DFT results

gaseous SnH3(CF3), name: trihydrido(trifluoromethyl)tin
functional: ωB97M-V//ωB97X-D3(BJ)
remark: not checked against measurements
vertical ionisation energy (VIE): 11.26 eV
IE_ad: 9.91 eV
adiabatic electron affinity: 0.24 eV
anion VDE: 1.93 eV